Simulation summary

Within r²SCAN+rVV10, Ag5PSe4Cl2 (Amm2, #38) is found to have a magnetization M of 0.0 Bohr magnetons per atom.

Within r²SCAN+rVV10, RbCu3Br4 (I222, #23) is found to have a magnetization M of 0.0 Bohr magnetons per atom.

Within r²SCAN+rVV10, NaPd3TeCl (I4/mmm, #139) is found to have a magnetization M of 0.0 Bohr magnetons per atom.

Within DFT-r2SCAN, Au3TlSi (Pm-3m) is found to have a magnetization M of 0.0 Bohr magnetons per atom.

LaBi2Te (Cmcm, #63) was studied in rev-vdW-DF2, where its magnetization M equals 0.0 Bohr magnetons per atom.

RbCdBr3 (I4/mcm, #140) was studied in r²SCAN+rVV10, where its magnetization M equals 0.0 Bohr magnetons per atom.

Lu2O2S (P-3m1) was studied in DFT-HSE06, where its magnetization M equals 0.0 Bohr magnetons per atom.

NaTaTe2 (P63/mmc, #194) was studied in HSE06+D3, where its magnetization M equals 0.0 Bohr magnetons per atom.